Calculated properties

NaPd3H2 (Cmmm) was studied in r2SCAN meta-GGA, where its G equals 35.0 GPa, its Young's modulus equals 95.1 GPa, its Poisson's ratio σ equals 0.36, its mass density equals 8.36 g cm⁻³, its hydrostatic bulk modulus equals 113 GPa and its universal anisotropy factor A<sub>U</sub> equals 2.7. Within r2SCAN meta-GGA, SnZrMg<sub>2</sub>O<sub>6</sub> (#146) is found to have a G of 94.8 GPa, a Young's modulus of 240 GPa, a Poisson's ratio σ of 0.26, a mass density of 5.20 g cm⁻³, a hydrostatic bulk modulus of 169 GPa and a universal anisotropy factor A<sub>U</sub> of 0.03. Within r2SCAN meta-GGA, CdLi<sub>2</sub>Sb (#225) is found to have a G of 9.6 GPa, a Young's modulus of 26.7 GPa, a Poisson's ratio σ of 0.39, a mass density of 5.32 g cm⁻³, a hydrostatic bulk modulus of 38.8 GPa and a universal anisotropy factor A<sub>U</sub> of 51. Sc6IrCu5 (Cmmm) was studied in r2SCAN meta-GGA, where its G equals 44.5 GPa, its Young's modulus equals 117 GPa, its Poisson's ratio σ equals 0.32, its mass density equals 6.38 g cm⁻³, its hydrostatic bulk modulus equals 106 GPa and its universal anisotropy factor A<sub>U</sub> equals 0.10. Within r2SCAN meta-GGA, Pt<sub>8</sub>Pd<sub>2</sub>Ru (#12) is found to have a G of 76.7 GPa, a Young's modulus of 208 GPa, a Poisson's ratio σ of 0.35, a mass density of 18.7 g cm⁻³, a hydrostatic bulk modulus of 237 GPa and a universal anisotropy factor A<sub>U</sub> of 0.49. Within r2SCAN meta-GGA, Ti<sub>2</sub>HfC (#65) is found to have a G of 76.4 GPa, a Young's modulus of 194 GPa, a Poisson's ratio σ of 0.27, a mass density of 7.61 g cm⁻³, a hydrostatic bulk modulus of 138 GPa and a universal anisotropy factor A<sub>U</sub> of 0.73. Within r²SCAN+rVV10, As<sub>2</sub>OS<sub>2</sub> (#1) is found to have a G of 13.1 GPa, a Young's modulus of 32.2 GPa, a Poisson's ratio σ of 0.23, a mass density of 3.70 g cm⁻³, a hydrostatic bulk modulus of 17.9 GPa and a universal anisotropy factor A<sub>U</sub> of 3.3. SnInAg<sub>6</sub> (#187) was studied in r2SCAN meta-GGA, where its G equals 27.6 GPa, its Young's modulus equals 75.1 GPa, its Poisson's ratio σ equals 0.36, its mass density equals 9.83 g cm⁻³, its hydrostatic bulk modulus equals 89.7 GPa and its universal anisotropy factor A<sub>U</sub> equals 0.11. C<sub>4</sub>H<sub>4</sub>F<sub>3</sub>LiO<sub>6</sub>S (#14) was studied in r²SCAN+rVV10, where its G equals 6.4 GPa, its Young's modulus equals 16.5 GPa, its Poisson's ratio σ equals 0.30, its mass density equals 1.99 g cm⁻³, its hydrostatic bulk modulus equals 13.5 GPa and its universal anisotropy factor A<sub>U</sub> equals 2.2. GaV<sub>2</sub> (#63) was studied in r2SCAN meta-GGA, where its G equals 79.7 GPa, its Young's modulus equals 202 GPa, its Poisson's ratio σ equals 0.27, its mass density equals 6.93 g cm⁻³, its hydrostatic bulk modulus equals 142 GPa and its universal anisotropy factor A<sub>U</sub> equals 1.5. FeMn<sub>2</sub>Sr<sub>3</sub>O<sub>9</sub> (#164) was studied in r²SCAN+U, where its G equals 106 GPa, its Young's modulus equals 263 GPa, its Poisson's ratio σ equals 0.24, its mass density equals 5.54 g cm⁻³, its hydrostatic bulk modulus equals 172 GPa and its universal anisotropy factor A<sub>U</sub> equals 0.00. Ge2B2O5 (P1) was studied in r2SCAN meta-GGA, where its G equals 31.6 GPa, its Young's modulus equals 78.1 GPa, its Poisson's ratio σ equals 0.24, its mass density equals 3.73 g cm⁻³, its hydrostatic bulk modulus equals 47.1 GPa and its universal anisotropy factor A<sub>U</sub> equals 2.4.